Simulation summary

## GaPt$_2$Zr$_2$ (C2/c, No. 15)
r²SCAN results
free-carrier plasma frequency: 2.65 eV
RMS Fermi velocity: 2.31 ×10⁵ m/s
ρ$_{0λ}$ product: 18.1 ×10⁻¹⁶ Ω m²
minimum plasma energy ħω_p: 2.42 eV
largest principal value of ω$_p$: 2.82 eV
best-axis ρλ: 16.0 ×10⁻¹⁶ Ω m²